Computed values

We ran r2SCAN meta-GGA on a V(Ni)⁰ center in hafnium nickel silicide HfNi6Si4 (space group P-6m2) (nickel chemical potential at its upper limit) and found that its energy of formation is 1.46 eV.
When a V(Pt)⁰ center in Pt3Ga7 intermetallic (space group Im-3m) (platinum chemical potential at its upper limit) is calculated with r2SCAN meta-GGA, the energy of formation is 2.65 eV.
We ran r2SCAN meta-GGA on a neutral Cd vacancy in MgCdSe2 (space group P-4m2) (Cd-rich) and found that its energy of formation is 3.72 eV.
When a V(Ti)⁰ center in Ti5Si3 (pentatitanium trisilicide) (space group I4/mcm) (titanium chemical potential at its upper limit) is calculated with GGA-PBEsol, the energy of formation is 2.61 eV.
When a V(Pd)⁰ center in GdPdAl intermetallic (space group Pnma) (palladium chemical potential at its upper limit) is calculated with r2SCAN meta-GGA, the energy of formation is 2.81 eV.
We ran r2SCAN meta-GGA on a V(O)⁰ center in TiNbSbO6 (space group P-1) (oxygen chemical potential at its upper limit) and found that its energy of formation is 4.38 eV.
We ran r2SCAN+rVV10 on a neutral Zn vacancy in SrZnO2 (space group Pnma) (Zn-rich) and found that its energy of formation is 5.26 eV.
We ran r2SCAN meta-GGA on a V(S)⁰ center in Ba5In4Te4S7 (space group Imm2) (sulfur chemical potential at its upper limit) and found that its energy of formation is 1.89 eV.
We ran r2SCAN+rVV10 on a V(Se)⁰ center in calcium hafnium selenide CaHf4Se8 (space group R-3m) (selenium chemical potential at its upper limit) and found that its energy of formation is 4.11 eV.
When a V(Sn)⁰ center in cesium tin selenide Cs2SnSe3 (space group C2/m) (tin chemical potential at its upper limit) is calculated with r2SCAN+rVV10, the energy of formation is 2.43 eV.
We ran r2SCAN+rVV10 on a neutral Te vacancy in Hg3In2Te6 (space group C2) (Te-rich) and found that its energy of formation is 1.31 eV.
When a V(Sr)⁰ center in SrAu2 intermetallic (space group Imma) (strontium chemical potential at its upper limit) is calculated with r2SCAN meta-GGA, the energy of formation is 3.21 eV.
We ran r2SCAN meta-GGA on a V(N)⁰ center in europium indium nitride EuInN (space group P4/nmm) (nitrogen chemical potential at its upper limit) and found that its energy of formation is 1.39 eV.
When a V(Bi)⁰ center in bismuth scandium selenide Bi3ScSe6 (space group P21/m) (bismuth chemical potential at its upper limit) is calculated with r2SCAN+rVV10, the energy of formation is 1.70 eV.
We ran HSE06 hybrid DFT on a V(O)⁰ center in inverse spinel magnesium gallium oxide (space group P4122) (oxygen chemical potential at its upper limit) and found that its energy of formation is 5.29 eV.
We ran r2SCAN+rVV10 on a neutral Te vacancy in Cu2PdTe6 (space group P-31m) (Te-rich) and found that its energy of formation is 0.87 eV.
When a neutral Cd vacancy in Ba3PdCd3 (space group C2/m) (Cd-rich) is calculated with r2SCAN meta-GGA, the energy of formation is 0.78 eV.
We ran r2SCAN meta-GGA on a neutral Se vacancy in ZnBeSe2 (space group I-42d) (Se-rich) and found that its energy of formation is 3.94 eV.
When a V(O)⁰ center in MgIn2O4 (magnesium indate) (space group Imma) (oxygen chemical potential at its upper limit) is calculated with r2SCAN meta-GGA, the energy of formation is 4.12 eV.
When a V(N)⁰ center in MgGa2SiN4 (space group Pmn21) (nitrogen chemical potential at its upper limit) is calculated with r2SCAN meta-GGA, the energy of formation is 4.83 eV.
We ran r2SCAN+U on a V(O)⁰ center in LiMnB2O5 (space group P21/c) (oxygen chemical potential at its upper limit) and found that its energy of formation is 3.32 eV.
When a neutral O vacancy in ZnNi2WO6 (space group R3) (O-rich) is calculated with r2SCAN meta-GGA, the energy of formation is 4.15 eV.
We ran r2SCAN meta-GGA on a V(Cu)⁰ center in Ba2PdCu intermetallic (space group Pmmn) (copper chemical potential at its upper limit) and found that its energy of formation is 0.07 eV.
When a V(O)⁰ center in pyrochlore praseodymium zirconate (oxygen chemical potential at its upper limit) is calculated with r2SCAN meta-GGA, the energy of formation is 6.37 eV.
When a V(Mn)⁰ center in ScMnPt2 intermetallic (space group Pmmm) (manganese chemical potential at its upper limit) is calculated with r2SCAN meta-GGA, the energy of formation is 1.54 eV.
We ran r2SCAN meta-GGA on a V(S)⁰ center in NaAsS2 (space group R-3) (sulfur chemical potential at its upper limit) and found that its energy of formation is 1.58 eV.
We ran r2SCAN meta-GGA on a neutral Zn vacancy in ThPt2Zn4 (space group P42/mnm) (Zn-rich) and found that its energy of formation is 1.20 eV.
When a neutral Ca vacancy in CaPt (space group Cmcm) (Ca-rich) is calculated with r2SCAN meta-GGA, the energy of formation is 4.53 eV.
When a V(O)⁰ center in barium indium oxide Ba3In2O6 (space group I4/mmm) (oxygen chemical potential at its upper limit) is calculated with r2SCAN meta-GGA, the energy of formation is 3.78 eV.
We ran r2SCAN+rVV10 on a V(B)⁰ center in ferruccite (sodium borofluoride) (boron chemical potential at its upper limit) and found that its energy of formation is 14.12 eV.
We ran r2SCAN meta-GGA on a V(N)⁰ center in scandium cadmium nitride Sc3CdN (space group Pm-3m) (nitrogen chemical potential at its upper limit) and found that its energy of formation is 4.97 eV.
When a V(Sc)⁰ center in scandium iridium oxide Sc2IrO6 (space group P42/mnm) (scandium chemical potential at its upper limit) is calculated with r2SCAN meta-GGA, the energy of formation is 12.16 eV.